Calculated properties

Compound, Space group, Theory, Softest optical mode frequency at q = 0 (negative if unstable) [cm⁻¹]
ordered Hf0.75Ti0.25Fe2, "R3m, no. 160", PET-OMat-S (machine-learned potential), 77.96
Ti4CrMoPt2, "P4/mmm, no. 123", PET-OMat-S (machine-learned potential), 81.48